Calculated properties

Task: estimate the MS-PBEl result for a neutral Pd vacancy (site 2 of 3) in Pd5AuAl6 [P2/m] (24-atom cell).
Answer: density of states within about 0.4 eV of the Fermi energy 0.279 states/eV per atom

Task: estimate the r2SCAN result for LaAu10Ag2 [P-1].
Answer: a-axis length 5.587 Å, lattice constant b 7.228 Å and c lattice constant 7.270 Å

Q: What does PBEsol give for the (110) surface of Y8IrZn2 [C2/m] (14.5 Å film)?
A: The calculated electronic band gap is 0.00 eV.

Q: What does r2SCAN give for an Al-for-In substitution (AlIn) (12-fold site) in LaAuIn5 [P4/mmm, #123] (1 in 20)?
A: The a-axis length is 4.829 Å, the c lattice constant is 7.619 Å, the avg. dopant–NN distance (12 neighbors) is 3.298 Å and the per-atom volume change ΔV/V_0 is -0.990 %.

Q: What does r2SCAN give for PbTe3 [P4/mmm, #123]?
A: The a-axis length is 4.575 Å, the c lattice constant is 6.440 Å, the density is 7.268 g/cc, the ⟨d_NN⟩ is 3.220 Å and the average distance from Pb to its 6 nearest neighbors is 3.230 Å.

Q: What does r²SCAN+SOC give for a Sn-for-Sb substitution (SnSb) in InGa3N2Sb2 [C2, #5] (12.5% Sn)?
A: The density of states within about 0.4 eV of the Fermi energy is 0.165 states/eV per atom.

Q: What does r2SCAN give for a Hf-for-Cu substitution (HfCu) (site 1 of 2) in kesterite copper zinc germanium sulfide [I-4, #82] (1 in 10)?
A: The a-axis length is 5.349 Å, the c lattice constant is 10.76 Å, the avg. dopant–NN distance (4 neighbors) is 2.405 Å and the per-atom volume change ΔV/V_0 is 3.883 %.

Task: estimate the r2SCAN result for neutral N in an interstitial position (N_i) in TiTa2Nb3C3 [R3, #146] (36-atom cell).
Answer: density of states within about 0.4 eV of the Fermi energy 0.397 states/eV per atom

Q: What does r2SCAN give for a neutral Sc interstitial in ScVF6 [Fm-3m] (32-atom cell, from the pure elements) (remark: doubtful: the run may have ended in a false, metastable or unconverged electronic or spin state)?
A: The defect formation enthalpy ΔH_f is -2.74 eV.

Task: estimate the GAM result for Ni7Al [I4/mmm, #139].
Answer: density of states within about 0.2 eV of the Fermi energy 1.376 states/eV per atom, spin polarisation in the vicinity of the Fermi level -74.18 % and highest spin magnetic moment among all atomic sites 0.597 μB

Q: What does M06-2X give for a neutral Al vacancy (VAl) (site 2 of 2) in In3Al3B2N8 [Cmm2, #35] (32-atom cell) (remark: doubtful: the moment doesn't fit the electron count, so bands are partly filled on this k-mesh)?
A: The calculated largest spacing between adjacent energy levels near the Fermi level is 0.620 eV, the calculated HOMO-LUMO energy gap ΔE_HL is 0.000 eV, the net magnetic moment of the simulation cell (spin only) is 2 μB and the highest spin magnetic moment among all atomic sites is 0.507 μB.

Task: estimate the HSE06 result for Cl substituting for O in Sr3CaIrO6 [R-3c] (1 in 24).
Answer: calculated largest spacing between adjacent energy levels near the Fermi level 2.259 eV, calculated HOMO-LUMO energy gap ΔE_HL 1.188 eV, net magnetic moment of the simulation cell (spin only) 3 μB and highest spin magnetic moment among all atomic sites 0.582 μB